First-principles data

We ran DFT-r2SCAN on an O vacancy with extra NH, near the a-SiO₂/a-InGaZnO₄ interface (1.2 Å deep in a-InGaZnO₄, measured from interface 2) (remark: one site in one model; includes a wider rearrangement of the stack; a lower structure may be missing; not checked against measurements) and found that its passivation energy relative to N₂ and H₂ molecular reservoirs (negative = exothermic), EF at midgap of amorphous InGaZnO₄ is -0.29 eV and its passivation reaction energy using NH₃ as the source and giving off H₂ (negative for exothermic), with EF at mid-gap of amorphous InGaZnO₄ is 0.70 eV.